Computed values

According to r²SCAN+rVV10, AlMg4Pt2Si (space group #187) has a crystal density of 6.57 g/cm^3, a signed distance to the hull of all other phases (positive above) of -12 meV per atom, an E_coh of 4.21 eV/atom and a DOS at the Fermi level of 0.15 per eV per atom.

At the r²SCAN+rVV10 level, CuLaSeTe (space group #14) shows a crystal density of 6.86 g/cm^3, a signed distance to the hull of all other phases (positive above) of -10 meV per atom and an E_coh of 4.81 eV/atom.

At the r2SCAN level, Hf36C30F (space group C2/m) (no spin) shows a crystal density of 12.51 g/cm^3, an E_coh of 7.93 eV/atom and a DOS at the Fermi level of 0.216 per eV per atom.

According to r2SCAN, In3Mo15Se19 (space group #11) has a crystal density of 6.51 g/cm^3, a signed distance to the hull of all other phases (positive above) of 2 meV per atom, an E_coh of 4.37 eV/atom and a DOS at the Fermi level of 0.38 per eV per atom.

At the r2SCAN level, Ba2PbRh2 (space group #71) shows a crystal density of 8.26 g/cm^3, a signed distance to the hull of all other phases (positive above) of 90 meV per atom, an E_coh of 3.91 eV/atom and a DOS at the Fermi level of 0.86 per eV per atom.

At the r2SCAN level, ClO4Sr2V (space group #57) shows a crystal density of 3.83 g/cm^3, a signed distance to the hull of all other phases (positive above) of -19 meV per atom and an E_coh of 5.74 eV/atom.

At the r²SCAN+rVV10 level, CaNi4Zn (space group #187) shows a crystal density of 6.87 g/cm^3, a signed distance to the hull of all other phases (positive above) of 2 meV per atom, an E_coh of 4.08 eV/atom and a DOS at the Fermi level of 0.96 per eV per atom.

According to r2SCAN, Ho3Ni2Sn3 (space group #63) has a crystal density of 9.29 g/cm^3, a signed distance to the hull of all other phases (positive above) of 3 meV per atom and a DOS at the Fermi level of 0.35 per eV per atom.

At the r²SCAN+U level, Sr15AgCu8O24 (space group C2) shows a crystal density of 5.56 g/cm^3 and a signed distance to the hull of all other phases (positive above) of 16 meV per atom.

According to r²SCAN+rVV10, TbAgAl3 (space group I-4m2) has a crystal density of 5.96 g/cm^3, a signed distance to the hull of all other phases (positive above) of 29 meV per atom and a DOS at the Fermi level of 0.21 per eV per atom.

According to r²SCAN+rVV10, Ba2Li2Zn15 (space group #166) has a crystal density of 6.40 g/cm^3, a signed distance to the hull of all other phases (positive above) of 58 meV per atom, an E_coh of 1.91 eV/atom and a DOS at the Fermi level of 0.36 per eV per atom.

According to r²SCAN+rVV10, Ag2MgGeSe4 (space group I-4) has a crystal density of 5.13 g/cm^3, a signed distance to the hull of all other phases (positive above) of 29 meV per atom and an E_coh of 3.40 eV/atom.

According to r²SCAN+rVV10, O5Pb3Sn (space group #4) has a crystal density of 8.33 g/cm^3, a signed distance to the hull of all other phases (positive above) of 127 meV per atom and an E_coh of 4.35 eV/atom.

At the r2SCAN level, Ba24HoO60Sc23 (space group #6) shows a crystal density of 5.33 g/cm^3 and a signed distance to the hull of all other phases (positive above) of 21 meV per atom.

At the r²SCAN+rVV10 level, AgCe5Sn3 (space group #193) shows a crystal density of 7.39 g/cm^3, a signed distance to the hull of all other phases (positive above) of 16 meV per atom, an E_coh of 4.57 eV/atom and a DOS at the Fermi level of 0.82 per eV per atom.

At the r2SCAN level, Zn4BeS5 (space group I-4m2) shows a crystal density of 3.87 g/cm^3, a signed distance to the hull of all other phases (positive above) of 21 meV per atom and an E_coh of 3.44 eV/atom.

At the r2SCAN level, rosiaite-type O6Sb2Sr shows a crystal density of 5.41 g/cm^3, a signed distance to the hull of all other phases (positive above) of -105 meV per atom and an E_coh of 4.71 eV/atom.

At the r2SCAN level, Ag7CuO28P8 (space group #5) shows a crystal density of 4.61 g/cm^3, a signed distance to the hull of all other phases (positive above) of 11 meV per atom and an E_coh of 4.56 eV/atom.

At the r2SCAN level, In4S4Si (space group #205) shows a crystal density of 4.45 g/cm^3, a signed distance to the hull of all other phases (positive above) of 17 meV per atom and an E_coh of 3.51 eV/atom.

At the r²SCAN+rVV10 level, IrTaTe4 (space group #31) shows a crystal density of 9.15 g/cm^3, a signed distance to the hull of all other phases (positive above) of -35 meV per atom, an E_coh of 4.74 eV/atom and a DOS at the Fermi level of 0.15 per eV per atom.

According to r2SCAN, Au3In4K (space group #123) has a crystal density of 9.01 g/cm^3, a signed distance to the hull of all other phases (positive above) of 22 meV per atom, an E_coh of 2.92 eV/atom and a DOS at the Fermi level of 0.39 per eV per atom.

According to r²SCAN+rVV10, Ag2CdGeTe4 (space group #82) has a crystal density of 5.97 g/cm^3, a signed distance to the hull of all other phases (positive above) of 6 meV per atom and an E_coh of 2.89 eV/atom.

According to r2SCAN, Ca4N4Ru (space group #2) has a crystal density of 3.86 g/cm^3, a signed distance to the hull of all other phases (positive above) of 95 meV per atom and an E_coh of 4.53 eV/atom.

According to r²SCAN+rVV10, Sr3Ag4Sn4 (space group Immm) has a crystal density of 6.83 g/cm^3, an E_coh of 3.41 eV/atom and a DOS at the Fermi level of 0.528 per eV per atom.